{"formula": "Cs2As4O7", "sg": "C2", "xc": "DFT-r2SCAN", "calculated electronic band gap [eV]": 3.9}
{"formula": "Ta3La", "sg": "Fm-3m", "xc": "DFT-r2SCAN", "enthalpy of formation [eV atom⁻¹]": 0.6}
{"formula": "InRbCs2Cl6", "sg": "R-3", "xc": "r²SCAN+rVV10", "theoretical density [g/cm³]": 3.35, "energy relative to competing phases [meV per atom]": 20, "cohesion energy [eV atom⁻¹]": 3.33}
{"formula": "PdLaSbO6", "sg": "P312", "xc": "r²SCAN+rVV10", "enthalpy of formation [eV atom⁻¹]": -2.0}